DFT-PBEsol gives SnZnS₂ (space group C2) a transverse speed of sound in a polycrystal of 2.133 km/s and an elastic Debye temperature of 253.2 K.